| crystal | symmetry | case | theory | remark | result |
|---|---|---|---|---|---|
| Cu3Ga2Al | P4/mmm | lattice fixed to that of Ni3Ga2Al | r²SCAN | - | calculated electronic band gap 0.00 eV |
| Mg2CdZnO4 | R3m | - | B1WC | - | calculated direct gap Eg,dir 2.899 eV |
| Sc2NbGaC | P4/mmm | - | PBEsol | - | volume 16.4 A^3/atom |
| BaAl2SiSn | P3m1 | - | HSE06 | - | ΔEf -0.29 eV per atom |
| Ti2Rh2BiAs | P-4m2 | - | MGGAC | - | calculated direct gap Eg,dir 0.905 eV |
| In5As2Sb3 | R-3m | - | HSE06 | - | electronic density of states near the Fermi level (within about 0.2 eV) 0.476 states/eV per atom |
| Pt2CuAl | P4/mmm | - | optPBE-vdW | - | volume 14.3 A^3/atom |
| MgHgTe2 | C2/m | - | WC | doubtful: it includes the strain energy of another functional's geometry | ΔEf -0.40 eV per atom |
| HfW2VC4 | P4/mmm | - | HISS | - | electronic density of states near the Fermi level (within about 0.2 eV) 0.321 states/eV per atom |
| PbHg4Te5 | Imm2 | - | r²SCAN | - | me* 0.48 m0 |
| MgAg2Al2 | C2/m | +3.6% biaxial strain in the (001) plane | r²SCAN | without LO-TO splitting | highest phonon wavenumber at q = 0 (without LO–TO splitting) 294 cm⁻¹ |
| TaTiSi | I4/mmm | - | OFR2 | - | ΔEf -0.56 eV per atom |
| CuCd | Pnma | - | HSE06 | - | volume 16.3 A^3/atom |
| Fe2Co | Fd-3m | - | PET-OMat-S (machine-learned potential) | - | ΔEf 0.20 eV per atom |
| PdNi2In | P4/mmm | - | r²SCAN | - | min. optical phonon freq. at Γ (imag. as negative) 118.4 cm⁻¹ |
| Nb4RuMo3 | P4/mmm | - | PBEsol | without LO-TO splitting | highest phonon wavenumber at q = 0 (without LO–TO splitting) 262 cm⁻¹ |